Calculated properties

Compound  Space group  Case  Theory  Remark  top zone-centre optical mode [cm⁻¹]
In2Al3As3Sb2  R3m  -  DFT-HSE06  without LO-TO splitting  359
ordered In0.75Al0.25P  I-42m, #121  -  DFT-r2SCAN  without LO-TO splitting  416
Al2CuAg  I-4m2, #119  -  DFT-HSE06  without LO-TO splitting  301
InAsS4  I-4, #82  -  DFT-PBEsol  without LO-TO splitting  401
InAsO4  Cmmm  -  DFT-r2SCAN  without LO-TO splitting  800
Ra2NaO6Br  Fm-3m, #225  -1.5% isotropic strain within the (001) plane  PET-MAD-S 1.6+D3(BJ) (machine-learned potential)  without LO-TO splitting  692
Al2BiLaO6  Imm2, #44  -1.5% uniaxial deformation along [100]  DFT-PBEsol  without LO-TO splitting  740
PbSi4GeC4  Cm  -  DFT-r2SCAN  without LO-TO splitting  869
Sc2S  P4/nmm  -  DFT-r2SCAN  without LO-TO splitting  348
InPO4 (indium(III) phosphate)  I4_1/amd, #141  -  DFT-r2SCAN  without LO-TO splitting  1055
GaCuPdIr  F-43m, #216  -2% isotropic strain within the (001) plane  SOGGA  without LO-TO splitting  234
ZnCaAsI  R-3m, #166  -  HSE06+D3  without LO-TO splitting  255